DFT results

r2SCAN + T-matrix and Boltzmann transport predicts that a substitutional calcium impurity at the gallium site (Ca$_{Ga}$) in gallium(III) arsenide (q = -1, without phonon-carrier scattering) (remark: this method missed its lab check on dopants that give free carriers; the defect's scattering is probably a little low) has a phononic thermal conductivity at 300 K with 1 × 10¹⁷ defects per cubic centimeter of 42.4 W/mK, a κ$_{ph}$ (T = 300 K, n$_{def}$ = 1 × 10¹⁸ cm⁻³) of 40.9 W/mK, a lattice thermal conductivity (LTC) with 1 × 10^19 defects/cm^3 at T = 300 K of 34.2 W/mK, a phonon thermal conductivity at 300 K and a defect density of 1 × 10²⁰ cm⁻³ of 20.4 W/mK and a lattice thermal conductivity κ$_{L}$ (300 K, 1e21 defects/cm³) of 8.12 W/mK.
r2SCAN-D4/SMD//B3LYP-D4 predicts that the wet-chemical oxidation of the Ge-Ge bond in a Ge(GeH$_{3}$)F$_{2}$-GeH$_{3}$ cluster representing germanium by aqueous PAA (peracetic acid) (extra explicit H2O: 3, etchant: 1 M, path: alternative to the lowest found, mechanism: one-step oxidation) (remark: this method missed its lab check; ωB97M-V's barriers for Ge and SiGe are far above those from measured etch rates) has a Δ‡G at 25 °C (greatest increase from the reactants or any preceding local minimum) of 58.3 kJ mol⁻¹.